Calculated properties

Within r2SCAN, a neutral missing O atom in LaMnO5As (space group P-1) (O-rich) is found to have a defect formation energy of 2.4 eV.
Within r2SCAN+rVV10, a neutral S vacancy in Bi4Sb2S9 (space group C2/c) (S-rich) is found to have a defect formation energy of 1.5 eV.
Within r2SCAN+rVV10, a neutral missing Te atom in Y3GaTe2 (yttrium gallium telluride) (space group Immm) (Te-rich) is found to have a defect formation energy of 4.3 eV.
Within r2SCAN, a neutral missing N atom in Al4Ti8CN3 (space group P-3m1) (N-rich) is found to have a defect formation energy of 5.1 eV.
Within r2SCAN, a neutral missing N atom in MgZrN2 (magnesium zirconium nitride) (space group R-3m) (N-rich) is found to have a defect formation energy of 3.7 eV.
A neutral missing As atom in Na3AsSe3 (space group P213) (As-rich) was studied in r2SCAN+rVV10, where its defect formation energy equals 2.1 eV.
Within r2SCAN, a neutral missing Tb atom in TbPO4 (space group I41/amd) (Tb-rich) is found to have a defect formation energy of 17.1 eV.
Within r2SCAN, a neutral missing S atom in NaZr4S8 (sodium zirconium sulfide) (space group R-3m) (S-rich) is found to have a defect formation energy of 3.5 eV.
Within r2SCAN, a neutral missing Ta atom in LiTaO2 (lithium tantalum oxide) (space group P63/mmc) (Ta-rich) is found to have a defect formation energy of 2.9 eV.
A neutral S vacancy in CuHg2AlS4 (space group I-4) (S-rich) was studied in r2SCAN, where its defect formation energy equals 2.1 eV.
Within r2SCAN+rVV10, a neutral missing Ge atom in Sc2GeTe4 (space group C2/m) (Ge-rich) is found to have a defect formation energy of 0.5 eV.
A neutral missing Te atom in ScInTe3 (scandium indium telluride) (space group R3m) (Te-rich) was studied in r2SCAN+rVV10, where its defect formation energy equals 1.8 eV.
A neutral missing Y atom in Y2O4 (space group C2/m) (Y-rich) was studied in r2SCAN, where its defect formation energy equals 13.8 eV.
Within r2SCAN, a neutral O vacancy in LiAsO3 (space group R3c) (O-rich) is found to have a defect formation energy of 3.1 eV.
Within r2SCAN+rVV10, a neutral missing S atom in CsNdS2 (cesium neodymium sulfide) (space group P63/mmc) (S-rich) is found to have a defect formation energy of 5.0 eV.
A neutral missing N atom in rocksalt UN (N-rich) was studied in PBEsol, where its defect formation energy equals 4.4 eV.
Within r2SCAN+rVV10, a neutral missing Te atom in Mg4CdTe5 (magnesium cadmium telluride) (space group P3m1) (Te-rich) is found to have a defect formation energy of 3.0 eV.
Within r2SCAN, a neutral missing Cu atom in CuBe2GaTe4 (copper beryllium gallium telluride) (space group I-4) (Cu-rich) is found to have a defect formation energy of 0.5 eV.
A neutral O vacancy in Li4Cu3Ni3Te2O16 (space group Cm) (O-rich) was studied in r2SCAN, where its defect formation energy equals 1.6 eV.
Within r2SCAN, a neutral missing Li atom in Li-Ir-In compound LiIrIn2 (space group Fm-3m) (Li-rich) is found to have a defect formation energy of 0.5 eV.
Within r2SCAN, a neutral missing O atom in SnGeO4 (space group Cmmm) (O-rich) is found to have a defect formation energy of 4.2 eV.
A neutral missing Hg atom in MgHgTe2 (magnesium mercury telluride) (space group R3m) (Hg-rich) was studied in r2SCAN+rVV10, where its defect formation energy equals 1.8 eV.
Within r2SCAN+rVV10, a neutral missing Ag atom in Cs2Ag2TiTe4 (cesium silver titanium telluride) (space group C222) (Ag-rich) is found to have a defect formation energy of 1.1 eV.
Within r2SCANh, a neutral missing La atom in Li-La-Bi compound LiLaBi2 (space group P4/nmm) (La-rich) is found to have a defect formation energy of 5.5 eV.